Cu2Sn3Pb in Pn-3m, cubic | LDA (remark: doubtful) | N(E) within ~0.4 eV of EF 0.541 states/eV per atom